Computed values

formula	symmetry	functional	result
hexagonal WTa2B2C2	P-6m2, #187	r2SCAN	density 13.83 g/cm³; cohesive energy 7.91 eV/atom; states at Fermi level 0.085 per eV per atom
HfSn3O8	Cmmm	r2SCAN	density 7.50 g/cm³; energy above competing phases 27 meV/atom; cohesive energy 5.56 eV/atom